Calculated properties

When trigonal PbSi5C6 [P3m1, trigonal] is calculated with GFN1-xTB (tight binding), the bulk modulus is 184 GPa. When Sn2Si3Ge5 [I-4m2] (-1.6% uniaxial strain along [110]) is calculated with B3LYP, the calculated smallest direct gap is 1.087 eV. We ran GGA-PBEsol on monoclinic Cu3NiPt2 [Cm, monoclinic] ((001) in-plane biaxial strain of -1%) and found that its lattice constant a is 13.13 Å, its lattice constant b is 2.640 Å, its lattice constant c is 4.462 Å, its density is 14.32 g/cm³, its mean distance to the nearest neighbour is 2.520 Å and its shortest distance from Ni to its first shell of neighbours is 2.497 Å. We ran GGA-PBEsol on trigonal Cu2SSe [P3m1, trigonal] ((0001) in-plane biaxial strain of -2.25%) and found that its volume is 17.1 Å³/atom. When Ge5Si [P-3m1] (-3% biaxial strain in the (0001) plane) is calculated with r²SCAN, the volume is 21.1 Å³/atom. We ran GGA-PBE on β-Si3N4 (-2% axial strain in the [1-100] direction) and found that its lowest optical phonon at the zone centre (negative if imaginary) is 169.6 cm⁻¹. We ran r2SCAN+D3(BJ) on LiGaAsCl [I212121] (+1% biaxial strain in the (010) plane) and found that its calculated band gap is 1.49 eV. When orthorhombic Ni3Hf2Si4 [Cmce, orthorhombic] ((001) in-plane biaxial strain of +3%) is calculated with optB88-vdW, the calculated band gap is 0.00 eV. We ran PET-OMAD-S (machine-learned potential) on orthorhombic TiZrO4 [Cmmm, orthorhombic] ((001) in-plane biaxial strain of +1%) and found that its energy relative to the unstrained cell is 2.347 meV/atom and its mean in-plane stress, positive in tension is 3.249 GPa. When AgLaNb2O7 [I-4m2] is calculated with GGA-PBEsol, the density is 5.695 g/cm³, the mean distance to the nearest neighbour is 2.027 Å, the lattice constant a is 3.878 Å, the lattice constant c is 21.11 Å and the mean distance from the Ag site to its 4 nearest neighbours is 2.309 Å. We ran GGA-PBE on hexagonal Pd3Ir [P-6m2, hexagonal] (lattice fixed to that of IrRh3) and found that its density of states at the Fermi level is 1.639 states/eV per atom. We ran GGA-PBEsol on trigonal AlMn7Sc4 [P-3m1, trigonal] (-1% axial strain in the [11-20] direction) and found that its volume is 13.7 Å³/atom. When tetragonal Cu2Pt7Co3Fe2 [P4mm, tetragonal] is calculated with SevenNet-0 (machine-learned potential), the lowest optical phonon at the zone centre (negative if imaginary) is 23.83 cm⁻¹. When tetragonal Nb3TaC2N2 [I4/mmm, tetragonal] ((001) in-plane biaxial strain of -1.5%) is calculated with GGA-PBEsol, the volume is 10.5 Å³/atom. We ran GGA-PBEsol on tetragonal Mn2Sb [P4/nmm, tetragonal] ([001], [110] shear strain component = +4.5%) (remark: not the ground state) and found that its density of states within about 0.2 eV of the Fermi level is 0.893 states/eV per atom, its largest spin moment on one atom is 2.925 μB, its energy relative to the unstrained cell is 1.845 meV/atom and its shear stress is 0.875 GPa. When unstrained Mn2Sb (Cu2Sb type, P4/nmm) is measured, the ordered moment is 2.1 μB (for Mn, Mn1 site, antiparallel to Mn2). We ran r²SCAN on trigonal Pb2SnSi3Ge6 [P31m, trigonal] ((0001) in-plane biaxial strain of -0.8%) and found that its strain normal to the (0001) plane is 0.241 %.